First-principles data

Q: What does PET-OMat-S (machine-learned potential) give for SnPb2STe2 (C2/c, no. 15)?
A: The bulk modulus K is 43 GPa.

Task: estimate the PET-OMat-S (machine-learned potential) result for CoRh6Ag (P4/mmm, no. 123) (remark: not the ground state).
Answer: bulk modulus K 195 GPa

Task: estimate the PET-OMat-S (machine-learned potential) result for Hf3Co2Ga3 (P-62m).
Answer: bulk modulus K 130 GPa

Q: What does PET-OMat-S (machine-learned potential) give for NaLiNb2Te4 (P-3m1, no. 164) (on the lattice of NaLiNb2Se4)?
A: The bulk modulus K is 126 GPa.

Q: What does SevenNet-0 (machine-learned potential) give for TlHF2 (R-3m, no. 166)?
A: The bulk modulus K is 20 GPa.

Q: What does DFT-PBEsol give for La2Pd2O7 (Fd-3m, no. 227)?
A: The bulk modulus K is 179 GPa.

Q: What does PET-OMat-S (machine-learned potential) give for Ta2Nb2TiN5 (P-6m2)?
A: The bulk modulus K is 310 GPa.

Task: estimate the MACE-MPA-0 (machine-learned potential) result for RuRhNi2Cu8 (I4/mmm, no. 139).
Answer: bulk modulus K 154 GPa

Task: estimate the DFT-r2SCAN result for Mn5Pt (P-62m, no. 189).
Answer: bulk modulus K 308 GPa

Q: What does DFT-PBEsol give for YAuSi (P63/mmc, no. 194)?
A: The bulk modulus K is 109 GPa.

Task: estimate the MACE-MPA-0+D3(BJ) (machine-learned potential) result for C34H24Se2 (C2/c, no. 15) (remark: doubtful: it relaxed to a cell whose proportions differ from the given one's by over 8%).
Answer: bulk modulus K 14 GPa

In the lab, ZnSiO3 (R-3) shows a bulk modulus of 216 GPa (ilmenite, static compression XRD).
Q: What does DFT-PBEsol give for ilmenite-type ZnSiO3?
A: The bulk modulus K is 206 GPa.

Q: What does PET-OMat-S (machine-learned potential) give for CsNaInBi (R3m, no. 160)?
A: The bulk modulus K is 11 GPa.

Task: estimate the PET-OMat-S (machine-learned potential) result for Li2MgSnTe4 (I-4, no. 82).
Answer: bulk modulus K 22 GPa

Task: estimate the DFT-r2SCAN result for SrIrRu (Imma).
Answer: bulk modulus K 145 GPa

Q: What does DFT-PBEsol give for BAl4P4As (I-4)?
A: The bulk modulus K is 95 GPa.

Task: estimate the DFT-HSE06 result for Y3Ru2Al (P4/mmm).
Answer: bulk modulus K 93 GPa

Q: What does vdW-DF3-opt2 give for As4GeS8 (F-43m, no. 216)?
A: The bulk modulus K is 44 GPa.

Task: estimate the DFT-PBEsol result for BaSr2SnO (P4/mmm, no. 123).
Answer: bulk modulus K 46 GPa

Task: estimate the DFT (LDA) result for Ir7Sn (Fm-3m, no. 225).
Answer: bulk modulus K 354 GPa

Q: What does vdW-DF3-opt1 give for YAgCuPb (F-43m, no. 216)?
A: The bulk modulus K is 81 GPa.

Q: What does PET-OMat-S (machine-learned potential) give for Sr2Mg2ZnGa3Si4 (Cm, no. 8)?
A: The bulk modulus K is 50 GPa.

Q: What does PET-OMAD-S (machine-learned potential) give for Rb2ZnS2 (Ibam, no. 72)?
A: The bulk modulus K is 25 GPa.

Q: What does MACE-MPA-0 (machine-learned potential) give for La2TaNbN4O2 (Pm, no. 6)?
A: The bulk modulus K is 154 GPa.